{"compound": "Na2Mg2SbAs", "space_group": "Pccm", "system": "2:2 superlattice", "method": "PET-MAD-S 1.6 (machine-learned potential)", "ΔHf [eV/atom]": -0.7}